Calculated properties

## gas-phase reaction Si(CH3)3(N(CH3)2) + SiH(OSiH3)3 → SiH(CH3)3 + Si(OSiH3)3(N(CH3)2), second reactant: a molecular model of a hydride; surface modeled: silica
ωB97M-V//ωB97X-D3(BJ) results
remark: not checked against measurements
activation enthalpy at 298 K (from separated reactants, singlet path): 93.9 kJ/mol

## the gas-phase reaction SiH2I2 + NH3 → SiH2I(NH2) + HI
PBE0-D3(BJ) results
remark: not checked against measurements; the saddle lies below the separated products; the barrier from the reactants' complex may be much higher
activation enthalpy at 298 K (one step, from separated reactants): 6.8 kJ/mol
activation entropy at 298 K and 1 bar (one step, from separated reactants): -142 J/(mol K)